When Na2TiWO6 in R3 is calculated with GW (G₀W₀@PBEsol), the calculated E_gap is 3.72 eV. We ran r²SCAN+D3(BJ) on corundum (Al₂O₃) (remark: doubtful: it includes the strain energy of another functional's geometry) and found that its formation energy is -3.31 eV per atom. When it is measured, the formation enthalpy is -399.09 kcal/mol (corundum (α), 298 K). When substitutional bismuth on the tellurium site (site 3 of 3) in trigonal TaMoSTe₃ in P3m1, #156 (8.33% Bi) is calculated with LDA (remark: doubtful: the average over energy may be far from the value at the Fermi level itself, and can even change the other way), the electronic DOS in a window of about ±0.4 eV centered on the Fermi energy is 0.548 states/eV per atom. When a sheet of orthorhombic PbBr₂ in Cmce, #64 (1 layer) is calculated with LDA, the E_vac − E_VBM is 7.22 eV.